First-principles data

Q: What does r²SCAN give for tetragonal Ti-V-In compound TiVIn2 (space group P4/mmm, #123)?
A: The ΔEf is -0.14 eV/atom.

Q: What does r²SCAN give for ScTi5N6 (space group C2/m)?
A: The ΔEf is -1.98 eV/atom.